Calculations on one adsorbed Cu atom at an A-type step (square microfacet) of Cu(111) with an alternating Cu–Zn step edge with transition-state theory on r2SCAN+rVV10 (remark: this method missed its lab check on barriers; the added element's arrangement is assumed) yield a per-path rate constant for hopping along the foot of the step at 25 °C of 4e+06 s⁻¹, a per-path rate constant for hopping along the foot of the step at 100 °C of 6.3e+07 s⁻¹, a per-path rate constant for hopping along the foot of the step at 250 °C of 1.5e+09 s⁻¹ and a per-path rate constant for hopping along the foot of the step at 400 °C of 8.6e+09 s⁻¹.